Simulation summary

ordered W0.125Mo0.875 [P2/m], +1.6% (100) biaxial strain, out-of-plane dimension fixed
functional: PBE
mean distance to the nearest neighbour: 2.744 Å
shortest distance from Mo to its first shell of neighbours: 2.744 Å
longest distance from Mo to its first shell of neighbours: 2.784 Å

KScZr2O6 [P4/mmm], on the lattice of KScTi2O6
functional: PBE
mean distance to the nearest neighbour: 2.077 Å
mean distance from the Zr site to its 6 nearest neighbours: 1.959 Å

C11b MoGe2, +1% (001) biaxial strain, out-of-plane dimension fixed
functional: PBEsol
mean distance to the nearest neighbour: 2.671 Å
shortest distance from Ge to its first shell of neighbours: 2.655 Å
longest distance from Ge to its first shell of neighbours: 2.767 Å

Bi2LuAlO6 [P4/mmm], on the lattice of Bi2ScAlO6
functional: PBEsol
mean distance to the nearest neighbour: 2.038 Å
mean distance from the Lu site to its 6 nearest neighbours: 2.004 Å